compound, space group, case, measured, method, remark, ionization energy [eV]
Al₂B₃P₅, Cm, "(010) surface plane, t_film = 6.8 Å", -, DFT-PBEsol, -, 5.49
MoSeTe, P3̄m1, "isolated sheet, number of layers: 2", -, RPBE, -, 5.28
AlIn₃Se₄, P1, "isolated sheet, number of layers: 4", -, DFT (LDA), doubtful, 5.44
Ba₆SiGeI₄, Fdd2, "(010) surface plane, t_film = 3.6 Å", -, PW91, -, 1.91
KF, Fm-3m, "(001) surface, 5.3 Å film", KF (Fm-3m): ionisation energy = 10.44 eV (photoelectric threshold), DFT-PBEsol, -, 6.00
θ-Al2O3, C2/m, "(100) surface, 5.8 Å film", -, r2SCAN+D3(BJ)-ATM, -, 7.32
β-Ga2O3, C2/m, "(100) surface, 6.1 Å film", -, DFT-PBEsol, -, 7.11
Cs₂BrI, P4/mmm, "(110) surface plane, t_film = 9.3 Å", -, DFT-r2SCAN, -, 5.30